Computed values

compound & space group & method & remark & result \\
\hline
Sc4GaN5 & I4/m & DFT-PBEsol & - & E$_{form}$ -1.64 eV atom⁻¹ \\
Sr$_2$GaO$_4$ & I4/mmm & TPSS & doubtful: the average over energy may be far from the value at the Fermi level itself, and can even change the other way & D(E) averaged from about 0.2 eV below to about 0.2 eV above E$_F$ 1.346 states/eV per atom \\